Crystal  Space group  System  Theory  Remark  Binding energy of interstitial Br to the vacancy (positive if they attract, without zero-point energy) [eV]  Binding energy of interstitial Br to the vacancy (positive if they attract, with zero-point energy from r2SCAN) [eV]
IrSi  Pnma  Br bound to the Si vacancy, 6 Ir and 4 Si around the bromine atom  r2SCAN+rVV10 on rescaled r2SCAN geometries  not checked against measurements; the lowest interstitial has a host atom off its site, which may take a high barrier to reach; the small cell strains the interstitial, raising its energy  5.45  5.46